Calculated properties

two-H O-vacancy complex in a-InGaZnO4 cooled at 270×10¹² K s⁻¹, Fermi level at the conduction-band minimum, relative to ½O2 and ½H2 | HSE06 (relaxed in HSE06) (remark: a learned potential made the glass; not checked against measurements) | σ(E_f) over sites, q = +2: 0.53 eV | σ(E_f) over sites, q = 0: 0.71 eV